First-principles data

PBEsol gives the Ir adatom on fcc Ir(100) (ideal cut) (remark: not checked against measurements) a formation energy relative to the bulk of 0.97 eV. HISS predicts that a near-interfacial (V_O + N) defect in the a-Al₂O₃/bixbyite In₂O₃(001) heterostructure (5.2 angstroms inside the Al₂O₃ (amorphous) from interface 1) (remark: one site in one model; a metastable level in HSE06; includes a wider rearrangement of the stack; the same calculation in HSE06 missed its lab check) has a +1/0 ionization level above the VBM of bixbyite In₂O₃ of 2.50 eV. B2GP-PLYP-D3(BJ)//ωB97X-D3(BJ) predicts that the dissociation of an isolated SnF₃Cl molecule into SnF₃ and Cl⁻ upon capture of a free electron (remark: not checked against measurements) has a thermochemical threshold Eth(0 K) of 0.00 eV. r2SCAN on r2SCAN+rVV10 geometries predicts that AlN (wurtzite, V_Al + O_N pair at the 180° DW, wall plane (112̄0)) (armchair IDB, pair at (0.333, 0.667, 0) and (-0.333, 0.333, 0) of nonpolar parent cell, total charge -2, DW area 107 Å²/pair) (remark: not checked against measurements; uncorrected for its images' field, which can attract the wall) has a defect–domain-wall binding energy (positive = attractive) of 0.381 eV and an energy difference between the two domains (absolute value) of 0.000 eV.